r2SCAN predicts that monoclinic Nb4AsN3 (space group #5) has an average distance between N and its 6 nearest neighbours of 2.326 Å and an average distance between As and its 6 nearest neighbours of 2.438 Å. PBE gives monoclinic Zr2Hf4C5N (space group #5) an average distance between N and its 6 nearest neighbours of 2.332 Å and an average distance between C and its 6 nearest neighbours of 2.326 Å. r2SCAN predicts that monoclinic TaNb3PN3 (space group #6) has an average distance between N and its 6 nearest neighbours of 2.290 Å and an average distance between P and its 6 nearest neighbours of 2.396 Å.